First-principles data

| Crystal | Space group | System | Method | Remark | Result |
|---|---|---|---|---|---|
| OH-terminated amorphous InGaZnO4 (6.9 OH nm⁻²) | - | band of the bend of OH bonded to Ga and In (the highest in wavenumber of 3 such; one mode per cell) at the reacting site after the step O-H* + O-SiH2(NEt2)* → (O)2SiH2* + HNEt2 (earlier: SiH2(NEt2)2 binds at O-H and loses NEt2 as HNEt2), 1.2 nm² cell | PBEsol | such values missed their lab check in r2SCAN+rVV10; one small patch, and a learned potential made the glass; the product may have lower forms | harmonic wavenumber 1094 cm-1 |
| reaction SiI* + H* → HI* + Si* on Si-terminated NiSi2(111) precovered with 15.6 Si per nm² | - | 1.15 nm² cell | harmonic transition-state theory on r2SCAN+rVV10//rev-vdW-DF2 | the same calculation in rev-vdW-DF2 missed its lab check on clean surfaces' barriers; the surface itself rearranges; no saddle, and the path may rise further | log10 of the forward rate constant in s⁻¹ (200 °C, per site at unit coverages) -5.2; log10 of the forward rate constant in s⁻¹ (300 °C, per site at unit coverages) -2.0; log10 of the forward rate constant in s⁻¹ (400 °C, per site at unit coverages) 0.2 |
| trigonal V2N | No. 162 | potassium diffusing by the vacancy mechanism, on V's site, paired with a vacancy of V | RPBE on r2SCAN geometries | not checked against measurements; activation energies built on it missed their lab check | migration barrier (within the (001) plane) 4.36 eV; upper bound on the migration barrier (in all three dimensions) 4.47 eV; top of the highest hop in which the guest moves (above the lowest guest-vacancy pair) 4.32 eV |
| near-interface oxygen vacancy in a-HfO2/a-In2O3 | - | 5.4 Å into the amorphous HfO2 from interface 1, at a site bonded to 2 Hf, Fermi level at the VBM of amorphous In2O3, against O2 molecules | r2SCAN | one site in one model; a nearby site is lower; a lower state of another sort isn't counted; not converged with the cell's size; a lower structure may be missing; not checked against measurements | formation energy (charge +2) 1.06 eV |